DFT results

Task: estimate the r²SCAN+rVV10 result for Ga:Hf0.5Zr0.5O2 in the antipolar Pbca phase, 12.5 cation% Ga, with compensating V_O on 3.12% of O sites (in-plane lattice fixed to the polar phase's (111) plane at +2% biaxial strain, most stable orientation of this phase, one Hf14Zr14Ga4O62 special quasirandom structure) (remark: not checked against measurements).
Answer: min(apc, bpc, cpc) 5.036 angstrom, bpc (apc ≤ bpc ≤ cpc) 5.089 angstrom and pseudocubic long-axis length 5.270 angstrom

Q: What does r²SCAN+rVV10 give for the band of the up-and-down vibration of H bonded to three Mo (mixed with the in-plane vibration of H bonded to three Mo; 3 modes per cell) at the reacting site after the step SiH2* → SiH* + H* (earlier: SiH4 dissociates at its bond to H, then the fragment gives H to the face) on clean Mo(110) (cell area 1.1 nm²) (remark: not checked against measurements; the product may have lower forms)?
A: The integrated IR absorption intensity per cell, polarised along the surface normal is 0.2 km/mol.

Q: What does r²SCAN+rVV10 give for (Be, Zr)-codoped w-GaN with Be on 16.7% and Zr on 16.7% of cation sites (zero stress, one Ga32Be8Zr8N48 SQS supercell, coherent switching path through the planar layered-hexagonal structure) (remark: this method missed its lab check; real films switch at far lower fields)?
A: The forward intrinsic coercive field (maximum-slope estimate from the switching path) is 25.5 MV/cm and the intrinsic coercive field from the maximum slope of the switching path, backward is 24.8 MV/cm.

Task: estimate the r2SCAN meta-GGA result for an O vacancy near the interface of amorphous HfO2 on amorphous In2O3 (3.2 Å into the amorphous HfO2 from interface 1, at a site bonded to 3 Hf, Fermi level at the VBM of amorphous In2O3, against O2 molecules) (remark: one site in one model; the defect moves or rebonds away from this site; a nearby site is lower; a lower state of another sort isn't counted; a lower structure may be missing; not checked against measurements).
Answer: formation energy for a defect charge of +2 0.51 eV

Task: estimate the rev-vdW-DF2 result for an Al(CH3)2Cl adsorbate on Al-terminated Al3Ti(110) bearing 6.4 I atoms nm⁻² (surface cell area 1.4 nm²) (remark: this method missed its lab check on clean surfaces; the surface itself rearranges; the layer rearranges into a lower form than its reference; an adsorbed state may be short-lived).
Answer: ΔE_ads (negative for stable adsorption) -0.52 eV

Task: estimate the PBEsol on r²SCAN+rVV10 geometries result for a (110) slab in vacuum with 4 cation layers cleaved from bulk α-PbO2-type TiO2 (space group Pbcn) (planes indexed using lattice constants 4.5, 5.5, 4.9 Å, after adsorption of 2 HF on each face of the 35 Å² cell) (remark: not checked against measurements).
Answer: surface energy σ (mean of both faces, relative to the crystal and free HF at 0 K) -0.49 J/m² and ΔE per adsorbed HF with respect to the clean film (negative when adsorption is favored) -1.650 eV

Task: estimate the r2SCAN meta-GGA result for an O atom (bonded to 2 Ga and 1 Zn; 1.91 Å from the defect) at interstitial H (charge +1; as a hydroxyl; nearest metals Zn at 2.4 Å, Ga at 2.4 Å, Ga at 2.6 Å, Zn at 2.6 Å and Ga at 2.8 Å) in amorphous ternary oxide containing gallium and zinc in a mole ratio of 2 to 1 (remark: such values missed their lab check; a learned potential made the glass; includes a lasting rearrangement of the glass).
Answer: ¹⁷O quadrupolar coupling constant C_Q 5.23 MHz and electric field gradient asymmetry parameter 0.24

Task: estimate the r²SCAN+rVV10 result for a surface Cu atom (bonded to H and 9 Cu, and to Ge of the adsorbate; 0.1 Å above the adsorbate-free surface's top heavy atom; one of 2 alike) beside the adsorbed product of the step GeH4 → GeH3* + H* on bare Cu(111) (coverage 1.14 per nm²) (remark: the product may have lower forms).
Answer: Cu-H bond distance 1.74 angstrom, shortest Cu–Cu bond length 2.49 angstrom, largest bond length d(Cu–Cu) 2.59 angstrom and surface–adsorbate Cu–Ge bond length 2.64 angstrom

Task: estimate the ωB97M-V/SMD//B3LYP-D4 result for the first transition state in the aqueous oxidation of the Si-Si bond of Si(OH)3-Si(SiH3)2GeH3 (a cluster model of SiGe) by HO2⁻ (3 further explicit waters, etchant at 1 mol/L, multistep oxidation; at this point: Si-O forms).
Answer: Wiberg bond order between the central Si and the leaving Si 0.85, IAO-derived charge of the silicon center 1.55 e, IAO charge on the leaving Si -0.19 e and Wiberg bond index of the forming Si–O bond 0.21

Task: estimate the r²SCAN+rVV10 result for SiMe2(NMe2)2 adsorbed on aminated monoclinic HfO2(001), with 3.8 bridging NH2 and 3.8 bridging OH per nm² (coverage 0.95 × 10¹⁴ cm⁻², molecular state) (remark: the surface is metastable, as it has a lower form).
Answer: adsorbate charge state from Bader charge analysis (net charge, electron gain negative) 0.00 e and adsorption-induced change in vacuum level, ΔE_vac -0.24 eV

Task: estimate the LAK on r²SCAN geometries result for an O atom (bonded to 3 In and 1 Ga at 1.88 to 2.30 Å) in amorphous ternary oxide containing indium and gallium in a mole ratio of 2 to 1 (no defects, quench #5) (remark: such values missed their lab check; a learned potential made the glass).
Answer: ¹⁷O quadrupolar coupling constant C_Q 1.94 MHz

Task: estimate the DD-r²SCAN result for Hf on La's site next to Sr on La's site in hexagonal La2O3 (P-3m1) (in its lowest form at each charge) (remark: not checked against measurements).
Answer: relaxation volume (charge state -1, electron reservoir at the VBM) 1.5 Å^3 and relaxation volume for q = -1, EF at the CBM 1.0 Å^3

Task: estimate the DFT (PBEsol) result for the band of the bend of NH bonded to Hf and Si (one mode per cell) at the reacting site after the step N-H* + N-Hf(NH2)3* → (N)2Hf(NH2)2* + NH3 (earlier: HfCl4 binds at N-H and loses Cl as HCl, then NH3 replaces the grafted group's Cl with NH2, releasing HCl (three times)) on β-Si3N4(0001) (NH2: 6.0 nm⁻², NH: 6.0 nm⁻²) (cell area 1.5 nm²) (remark: such values missed their lab check in r2SCAN+rVV10; the product may have lower forms).
Answer: harmonic frequency 1004 cm-1

Task: estimate the harmonic transition-state theory on RPBE//rev-vdW-DF2 result for the reaction Ni(iPr-amd)2* → Ni(iPr-amd)* + iPr-amd* on Ni/Si-terminated NiSi(111) precovered with 3.9 I per nm² (1.54 nm² cell, iPr-amd: N,N'-diisopropylacetamidinate) (remark: the surface itself rearranges; the layer rearranges into a higher form than its reference, and a lower one may exist; close to its periodic image, so may depend on the cell's size; the path may rise further; a lower path may have been missed; getting through the layer probably has a higher barrier; only an estimate, as no saddle converged; may be too fast, as any rise to the separated fragments isn't counted; the reactant is unbound in this method, so this means little).
Answer: 200 °C forward rate constant, log10(k/s⁻¹) -29.0, 300 °C forward rate constant, log10(k/s⁻¹) -22.7 and 400 °C forward rate constant, log10(k/s⁻¹) -18.3

Task: estimate the ωB97M-V/SMD//B3LYP-D4 result for the aqueous oxidation of the Si-Si bond of SiH(NH2)2-SiH3 (a cluster model of silicon-rich nitride) by HO2⁻ (multistep oxidation in 1 M etchant with 3 extra explicit solvent waters) (remark: this method missed its lab check; probably overstates the barrier, as another protonated group would leave first).
Answer: contribution of the gas-phase electronic energy to Δ‡G at T = 25 °C -80.6 kJ mol⁻¹, contribution of implicit solvation to the free energy of activation at 25 °C 115.6 kJ mol⁻¹, ZPE part of the Gibbs barrier (25 °C) -1.9 kJ mol⁻¹, thermal enthalpy contribution to ΔG‡ at 25 °C -4.0 kJ mol⁻¹ and entropy correction (-TΔS) to the Gibbs activation energy at 25 °C 9.7 kJ mol⁻¹

Q: What does BEEF-vdW on rev-vdW-DF2 geometries give for an ordered monolayer of the phosphonic acid C8H19O3P (R-PO(OH)2 → RPO3* + H2, R = octyl) on clean Rh(111) (Γ = 4.02 molecules nm⁻², 1/cell) (remark: not checked against measurements)?
A: The energy change per molecule on reaction of the gas with the uncoated surface (negative if energy is released) is -0.83 eV and the work function Φ of the uncoated substrate is 5.36 eV.

Task: estimate the r²SCAN+rVV10 result for the etch step (*Ge)SiI3 + H2O(g) → *GeH + SiI3(OH)(g) (H2O breaking the last Si-Ge back bond) on slab of Ge(111) whose top-layer atoms are each capped with one H (1.25 nm² surface cell).
Answer: equilibrium length of the product's new Ge-H bond 1.54 angstrom

Q: What does HSE06 hybrid DFT give for the S_O–N_O center in wurtzite ZnO (charge 0, spin 1/2, about Cs symmetry, nucleus: Zn with 3 O at 1.96 to 1.99 Å and 1 N at 1.97 Å, 1.97 Å from the atom with the most spin, mean of 2 alike) (remark: the isotropic part lacks core polarization)?
A: The ⁶⁷Zn HFC tensor eigenvalue of least magnitude is 4.11 MHz, the principal component of A(⁶⁷Zn) with the second-largest absolute value is -7.80 MHz and the ⁶⁷Zn HFC tensor eigenvalue of greatest magnitude is -10.8 MHz.

Task: estimate the r2SCAN meta-GGA result for a single B atom inserted into amorphous W2N (one supercell, top saddle on the easiest periodic (endless) path, surrounded by W at 1.99, 2.09, 2.16, 2.21 Å, no zero-point energy) (remark: not checked against measurements; for H in metallic glasses such barriers are mostly above the measured ones; a learned potential made the glass).
Answer: activation energy for B permeation per atom, with respect to α-rhombohedral B 2.03 eV

Task: estimate the r²SCAN on rescaled PBEsol geometries result for a suspended (111)-oriented film, 1 nm in thickness, of Ni (Fm-3m) (5-layer slab) (remark: not checked against measurements).
Answer: energy ΔE above the bulk crystalline phase (T = 0 K) 0.273 eV/atom and excess energy per unit nominal surface area at 0 K 2.09 J/m²

Q: What does RPBE+D4 give for silicon at the coincidence interface joining Ru(0001) to a graphene bilayer (interfacial area of 0.82 nm² per solute, 13:16 surface-cell matching, rotated 13.9°, strains of -1% and -1% applied to the graphene) (remark: the same calculation in r2SCAN missed its lab check; an idealized interface, with no sites tried inside the graphene; its dispersion energy is unsure; its electronic state is unsure)?
A: The segregation-induced change in the ideal work of separation per solute atom left on the graphene side (Rice-Wang, negative = embrittling) is 5.89 eV.

Q: What does rev-vdW-DF2 give for the reaction CH3CH2CH2* → CH3CHCH2* + H* on Sc/Si-terminated ScSi(010) (axes c < a < b) (remark: not checked against measurements)?
A: The energy of reaction with all species adsorbed separately is 0.46 eV.

Task: estimate the ωB97X-D3(BJ) result for the gas-phase protolysis MoH2(EtCp)2 + N2H4 → MoH(NH2NH)(EtCp)2 + H2.
Answer: change in entropy from reactants to products at 298 K and 1 bar -56.7 J/(mol K) and ΣZPE(products) − ΣZPE(reactants) -19.5 kJ mol⁻¹

Q: What does r²SCAN with half a core hole give for an O atom (of a hydroxyl; neighbours Ga at 1.98 Å (which has 5 O), Zn at 1.98 Å (4 O), Zn at 2.00 Å (4 O); H at 1.019 Å; 1.02 Å from the defect) at interstitial H (charge +1; as a hydroxyl; nearest metals Zn at 2.3 Å, Ga at 2.3 Å, Zn at 2.4 Å, Ga at 2.6 Å and Ga at 2.6 Å) in amorphous ternary oxide containing gallium and zinc in a mole ratio of 1 to 1 (1 eV broadening, energies calibrated against the measured ZnO peak) (remark: such values missed their lab check; a learned potential made the glass)?
A: The O K-edge XANES onset energy at σ = 0.25 Mb is 534.14 eV, the spectral centroid Ec of the oxygen K-edge absorption in the range 528 to 548 eV is 540.78 eV, the O K-edge XAS peak position (1st of 3 peaks) is 538.8 eV, the energy position of oxygen K-edge XANES peak 2 of 3 is 541.5 eV and the energy of the 3rd of 3 peaks in the O K-edge XAS spectrum is 546.4 eV.